First-principles data

LuUO4 (P4/mmm) was studied in PBEsol (remark: the magnetic order is undecided), where its magnetic moment per atom equals 0.17 μ_B/atom.

Within r2SCAN, MgLa3 (Pm-3m) is found to have a magnetic moment per atom of 0.00 μ_B/atom.

Sn2AuK (I-42m) was studied in r2SCAN+rVV10, where its magnetic moment per atom equals 0.00 μ_B/atom.

CeNa3F7 (Cm) was studied in r2SCAN, where its magnetic moment per atom equals 0.00 μ_B/atom.

Within r2SCAN, ZnCo2FeC (C2/m) (remark: the magnetic order is undecided) is found to have a magnetic moment per atom of 0.00 μ_B/atom.

A15 V3Sb (Pm-3n) was studied in PBEsol, where its magnetic moment per atom equals 0.00 μ_B/atom.

Within PBE, CsCl-type InLa is found to have a magnetic moment per atom of 0.00 μ_B/atom.

ZrAs2 (Pnma) was studied in r2SCAN, where its magnetic moment per atom equals 0.00 μ_B/atom.

Within HSE06, K2TeO3 (P31m) is found to have a magnetic moment per atom of 0.00 μ_B/atom.

Within r2SCAN, Zn3LiCsSe4 (R3m) is found to have a magnetic moment per atom of 0.00 μ_B/atom.

Within PBE, B27 TiSi is found to have a magnetic moment per atom of 0.00 μ_B/atom.

BaRa2Br6 (P-62m) was studied in r2SCAN+rVV10, where its magnetic moment per atom equals 0.00 μ_B/atom.